First-principles data

formula, space group, case, method, remark, result
Gd_Hf–V_O pair at the 180° (010) DW in polar o-phase Hf0.5Zr0.5O2 (Pca2_1), -, "tetragonal pattern preserved, polar layers aligned, layered cation ordering along c, charge state +1, defect at (0, 0, 0) and (0.25, -0.25, 0.25) in the nonpolar parent cell, 3-fold coordinated O site, one defect per 53 Å² of wall area, wall motion with O remaining inside its cation tetrahedron", r²SCAN+rVV10, "not checked against measurements; the wall slides freely from some places; a well on the path isn't counted; uncorrected for its images' field, which can attract the wall", "overall energy barrier for the domain wall to pass the defect, easier direction 0.741 eV; ΔE_barrier for the DW to pass the defect, overall, harder direction 0.891 eV"
α-quartz SiO2, P3221, "Zr on Si's site next to a vacancy of Si, charge -1, spin 1/2, about C1 symmetry, nucleus: O with 2 Si at 1.61 to 1.62 Å, 2.72 Å from the atom with the most spin", DFT-HSE06, -, smallest-magnitude principal value of the ¹⁷O hyperfine tensor -2.87 MHz; ¹⁷O principal hyperfine coupling constant (middle by magnitude) -2.90 MHz; ¹⁷O A-tensor eigenvalue of largest magnitude -8.46 MHz; core correction A_1c to the ¹⁷O Fermi-contact hyperfine coupling 1.16 MHz
V_O+H complex in a-InZnO with In:Zn = 1:3, -, "charge state q = +1, hydrogen forming 1.76 and 1.78 Å bonds to Zn and a bond of 2.34 Å to In, with its nearest O at 2.77 Å", DFT-r2SCAN, a learned potential made the glass; this method's wavenumbers just missed their lab check, wavenumber of the stiffest harmonic H mode 1220 cm^-1; Bader charge of H -0.49 e
gaseous triethylarsine (AsEt3), -, "C atom (bonded to 3 H and C; one of 3 alike), gas phase, single molecule", PBEsol ΔSCF on r²SCAN+rVV10 geometries, "its lab check passed, but lacked some of these elements", "C 1s BE (vs. E_vac, one-point calibration to experiment) 290.48 eV; C 1s core-level shift with respect to C bound to 4 H atoms in gaseous CH4 -0.36 eV"
CNCNC* dissociation into CNC* and CN* on Ni(111), -, -, r²SCAN+rVV10//rev-vdW-DF2, the same calculation in rev-vdW-DF2 missed its lab check, activation energy from the adsorbed reactant 0.66 eV
"F-covered cubic TaN(100) at a coverage of 15.6 F atoms/nm², starting from the clean surface", -, 0.77 nm² supercell, r²SCAN+rVV10, "a rebuilt layer, which a real surface needn't reach; r2SCAN+rVV10's magnetism here may be an artefact; the slab may be too thin; the starting surface has a lower form", "mean net atomic charge (Bader) before modification, surface Ta that gains 1 added F neighbours 1.94 e; Q_Bader (mean, after modification) of surface Ta bonded to 1 added F 2.16 e; mean Ta–N back-bond length before modification, for back bonds that stay intact, surface Ta bonded to 1 of the added F 2.191 angstrom; mean Ta–N back-bond length after modification, intact back bonds of surface Ta bonded to 1 added F 2.195 angstrom"
tellurium adatom on a free-standing trigonal-prismatic (2H) MoTe2 monolayer, -, -, r²SCAN+rVV10 + spin-orbit coupling, such values missed their lab check, acceptor level (0/-1) above E_v 1.26 eV; acceptor level (0/-1) below E_c -0.22 eV; absolute (0/-1) transition level (vacuum level = 0) -3.68 eV
cubic Y2O3, "Ia-3, No. 206", "interstitial Ge (Ge_i) diffusion, path: the lowest for long-range travel, charge 0", DFT-HSE06, a rival form or path lies close; not checked against measurements, "activation volume for migration (positive when the barrier increases with pressure) 1.6 Å^3; rate of change of the diffusion barrier with equibiaxial tensile strain in the (001) plane, lowest value over orientations -148 meV/%; maximum ∂E_m/∂ε_biax over orientations, (001) plane, tensile strain positive 145 meV/%; lower limit over orientations of the slope of hopping barrier versus tensile strain, uniaxial loading along [110] -83 meV/%; max. dE_m/dε over orientations (uniaxial stress ∥ [110], tensile ε > 0) 104 meV/%"
amorphous GaZnO_x (Ga/Zn = 1/1), -, "11 non-hydroxyl O atoms (those within 4 Å of the defect) at interstitial H (charge -1; as a hydroxyl; nearest metals Zn at 2.5 Å, Ga at 2.6 Å, Zn at 2.6 Å, Zn at 2.6 Å and Zn at 2.6 Å)", DFT-r2SCAN, "not checked against measurements; a learned potential made the glass; it may ionize in a larger cell; metals trap two of the electrons, and in HSE06 such forms are almost never as stable as charge +1; includes a lasting rearrangement of the glass; without the cell's charged background, about 0.2 eV higher per unit of positive charge", "mean O 1s ΔBE (initial state, same atoms, defective minus defect-free) -0.03 eV"
a single W adatom on Cu(100), -, unreacted with the surface, RPBE, the same calculation in r2SCAN+rVV10 missed its lab check, "adatom binding energy E_b, free-atom reference (positive = bound) 2.97 eV"
"amorphous multicomponent oxide with In, Ga and Zn cations in a mole ratio of 2:2:1", -, "O atom (bonded to 2 In and 1 Ga at 1.84 to 2.13 Å), quenched sample no. 4, free of defects", LAK on r²SCAN geometries, such values missed their lab check; a learned potential made the glass, ¹⁷O quadrupolar coupling constant C_Q 3.73 MHz
Al_Hf–V_O pair at the 180° (100) DW in polar o-phase Hf0.5Zr0.5O2 (Pca2_1), -, "tetragonal pattern of opposite sign on the two sides, aligned polar layers, cation types alternating layer by layer along c, two-site defect carrying charge +1 at (0, 0, 0) and (-0.25, -0.25, 0.25) in the high-symmetry nonpolar cell, 3-coordinate O position, 1 defect per 51 Å² of DW", LDA on r²SCAN+rVV10 geometries, "not checked against measurements; the wall slides freely from some places; uncorrected for its images' field, which can attract the wall", "E_bind (defect–wall, positive when attractive) 0.739 eV"
Al(CH3)Cl2 adspecies on the Al termination of RuAl(100), -, -, detailed balance with unit sticking on optB88-vdW//rev-vdW-DF2, the same calculation in rev-vdW-DF2 missed its lab check on binding energies, "desorption rate constant at 200 °C, log10(k/s⁻¹) -5.4; desorption rate constant at 300 °C, log10(k/s⁻¹) -1.4; desorption rate constant at 400 °C, log10(k/s⁻¹) 1.4"
"AlN(0001), with NH2 on three in four of the top Al atoms and NH3 on the rest", -, "etch step *Al + *NH2 + HCl(g) + H2O(g) → *Al-Cl + H2O(g) + NH3(g) (HCl turning NH2 into NH3, with H2O as the proton's relay), 1.00 nm² cell", transition-state theory on RPBE//r²SCAN+rVV10, not checked against measurements; the polar slab has an unscreened field, "log10 of the unimolecular rate constant in s⁻¹ at 25 °C, intermediate to transition state -5.3; log10 of the unimolecular rate constant in s⁻¹ at 250 °C, intermediate to transition state 2.8; log10 of the unimolecular rate constant in s⁻¹ at 600 °C, intermediate to transition state 7.2"
SiCH3* dissociation to CH3* and Si* on CoSi(100) with mixed Co/Si termination, -, -, harmonic transition-state theory on RPBE//rev-vdW-DF2, -, "200 °C forward rate constant, log10(k/s⁻¹) 2.3; 300 °C forward rate constant, log10(k/s⁻¹) 4.1; 400 °C forward rate constant, log10(k/s⁻¹) 5.3; common logarithm of the rate constant of the back reaction in s⁻¹ per site, at 300 °C and unit coverages 7.2"
monoclinic HfO2, -, "Ru atom occupying a Hf lattice site (Ru_Hf), charge 0, spin 1, about C1 symmetry, nucleus: O with 3 Hf at 2.08 to 2.14 Å, 2.68 Å from the atom with the most spin", r²SCAN on HSE06 geometries, -, ¹⁷O C_Q 1.31 MHz; ∫(ρ↑ − ρ↓) dV over the atom's Voronoi cell 0.050 electrons
gas-phase protolysis WH2Cp2 + N2H4 → WH2(NH2NH)Cp + CpH, -, -, ωB97M-V//ωB97X-D3(BJ), this method missed its lab check on transition metals' reaction enthalpies, 298 K reaction enthalpy 130.1 kJ mol⁻¹; reaction free energy ΔG at 100 °C and 1 bar 118.9 kJ mol⁻¹; reaction free energy ΔG at 200 °C and 1 bar 115.5 kJ mol⁻¹; reaction free energy ΔG at 300 °C and 1 bar 112.0 kJ mol⁻¹; reaction free energy ΔG at 400 °C and 1 bar 108.5 kJ mol⁻¹
Si3Ge (P-4m2) with As on 12.5% of the Ge sites (1.5×10²¹ cm⁻³), -, "ordered alloy, periodic array of neutral dopants, at the undoped r2SCAN lattice, no spin-orbit coupling", HSE06 on r²SCAN geometries, this method missed its lab check; the sampled k-points may miss some valleys, Fermi energy E_F above the valence-band maximum (VBM) 1.370 eV; electron optical effective mass 0.436 m0; bare plasma energy 2.18 eV
single gas-phase pair of neutral Si and Os atoms, -, "lowest-energy state found, with respect to the isolated atoms", scalar-relativistic CCSD(T), "not checked against measurements; lacks spin-orbit coupling, which matters here", interaction energy at a separation of 0.9 Å 187.8 eV; interaction energy at a separation of 1 Å 116.5 eV; interaction energy at a separation of 1.1 Å 72.42 eV; interaction energy at a separation of 1.2 Å 44.99 eV; interaction energy at a separation of 1.3 Å 27.99 eV; interaction energy at a separation of 1.4 Å 16.34 eV
Si(nPr)Cl3 adsorbed on bare TiN(100), -, "coverage 0.86 × 10¹⁴ cm⁻², molecular state", r²SCAN+rVV10, "at best metastable, as a reacted form is lower in r2SCAN+rVV10; a bond of the surface opens", length of the shortest adsorbate-to-surface Cl-Ti bond 2.50 angstrom; length of the shortest adsorbate-to-surface Si-N bond 1.73 angstrom; largest change in Si-Cl bond length on adsorption 0.347 angstrom; largest change in Si-C bond length on adsorption 0.042 angstrom
nitrided SiO2 on Si(001), -, "regular Si-Si bond with added 2 F (charge 0; 1.3 Å into the Si from the interface; nearest its centre are Si at 1.1 Å, F at 1.2 Å and O at 1.9 Å) in a stack", PBEsol on HSE06 geometries, atoms' shifts narrowly missed their lab check; one small model of the interface, "initial-state Si 2p binding energy shift due to the defect, for a single atom 1.1 Å from the defect centre 0.53 eV; initial-state O 1s binding energy shift due to the defect, for a single atom 1.9 Å from the defect centre -0.11 eV; initial-state contribution to the defect-induced Si 2p binding-energy shift ΔE_B of an individual atom 2.5 Å from the defect center (algebraically lower of 2 distinct shifts at that distance) -0.10 eV; defect-induced Si 2p core-level binding energy shift (initial-state approximation, single atom at 2.5 Å from the defect centre, higher-valued of 2 groups there) -0.01 eV; initial-state Si 2p binding energy shift due to the defect, for a single atom 2.8 Å from the defect centre 0.61 eV; initial-state O 1s binding energy shift due to the defect, for a single atom 3.1 Å from the defect centre -0.02 eV"
bare Mo(110), -, "reaction MoCp2H2 → C10H11Mo* + H* (by C-H scission; MoCp2H2 = bis(cyclopentadienyl)dihydridomolybdenum) at a full inhibitor layer of aniline (bound by aniline → C6H6N* + ½ H2; 2.6 per nm²), 1.54 nm² cell", rev-vdW-DF2//r²SCAN+rVV10, "not checked against measurements; from a constrained structure, not a true saddle; the true top may be higher", "apparent activation energy relative to the separated reactants 1.69 eV; activation barrier from the adsorbed state 2.37 eV; inhibitor-induced shift in transition-state energy (inhibited minus uninhibited surface, each at its best site) 4.45 eV"
"Si(100)-(2×1), with one H on each dimer atom", -, "etch step (*Ge)(*Si)(*SiH)SiH + HCl(g) → (*Ge)(*SiH)SiHCl + *SiH (HCl breaking the Si-Si back bond; Ge in place of one of the site's Si neighbours), 1.18 nm² cell", rev-vdW-DF2//r²SCAN+rVV10, not checked against measurements, energy of adsorption before the reaction step (negative if bound) -0.17 eV
gas-phase adduct of MoOCl4 with CH3OH preceding protonolysis to MoO(CH3O)Cl3 and HCl, -, spin multiplicity 1, PW6B95-D3(BJ)//ωB97X-D3(BJ), not checked against measurements, ΔH(298 K) relative to separated reactants -63.0 kJ mol⁻¹
gas-phase dissociation Ti(MeCp)Cl3⁻ → TiCl3 + MeCp⁻, -, -, ωB97M-V//ωB97X-D3(BJ), not checked against measurements, dissociation energy (T = 0 K) 3.73 eV
atomic I adsorbed on Si-terminated NiSi2(111), -, -, optB88-vdW//rev-vdW-DF2, the same calculation in rev-vdW-DF2 missed its lab check, "adsorption energy, with more negative values meaning stronger binding -2.53 eV; formation energy referenced to gas-phase HI and H2 -1.45 eV"
cyclo[CCHCH(O)CHCH] adsorbed on Ru(10-11), -, -, optB88-vdW//rev-vdW-DF2, the same calculation in rev-vdW-DF2 missed its lab check, "formation energy relative to H2O(g), CH4(g) and H2(g) 4.54 eV"
one chlorine atom introduced into the amorphous Ti35Si22N43 structure, -, "in one cell, at the most stable site, with nearby atoms Ti 2.47, Ti 2.51, N 2.54, Ti 2.57, Ti 2.65, N 2.78, Ti 3.04 Å away, without zero-point energy", RPBE on rescaled r²SCAN geometries, "not checked against measurements; the glass itself settled at a site, which makes this unsure; a most stable site has a host atom moved to another place, and a lower one may have been missed; a learned potential made the glass", energy of solution per solute atom at the most favorable site with respect to gas-phase Cl2 -0.45 eV
InGaZnO4 in the amorphous state, -, "O atom (bonded to 2 Ga and 1 Zn at 1.85 to 1.98 Å), quenched sample no. 1, free of defects", r²SCAN with semicore states, such values missed their lab check; a learned potential made the glass, ¹⁷O quadrupolar coupling constant C_Q 5.24 MHz
"fluorinated α-Al2O3(0001), with 10.2 F per nm²", -, "reaction Al(C2H5)* + F* + C2H6(g) → Al(C2H5)2* + HF(g) at a top Al atom (originally bonded to 3 F and 3 O), in a rebuilt form of the surface, 1.37 nm² cell", r²SCAN+rVV10, "not checked against measurements; a state may be metastable; the starting site has a lower form; the surface has many rebuilt forms, and lower ones may exist", ΔE_rxn for the ligand-uptake step 3.07 eV
atomistic model 2 of the all-amorphous SiO2-on-InGaZnO4 stack, -, In atom (bonded to 5 O at 2.12 to 2.19 Å and 1 F at 2.36 Å; bonded to the added F; 1.8 Å into the amorphous InGaZnO4 from the interface) at an O vacancy with added 2 F (charge 0; 1.5 Å into the amorphous InGaZnO4 from the interface) in a stack, PBEsol ΔSCF on HSE06 geometries, atoms' shifts narrowly missed their lab check; one small model of the interface; includes a wider rearrangement of the stack, "In 3d core-level shift relative to the same atom in the defect-free structure 0.58 eV; In 3d core-level shift in the initial-state approximation, with respect to the same atom in the absence of the defect 0.56 eV; ΔE_B^final(In 3d), screening term only, vs. the same atom without the defect 0.02 eV"
gas-phase dissociative ionization e⁻ + ZnEt2(NMe3) → ZnEt2 + NMe3⁺ + 2 e⁻, -, -, ωB97M-V//ωB97X-D3(BJ), not checked against measurements, thermochemical reaction threshold ΔE(0 K) 8.17 eV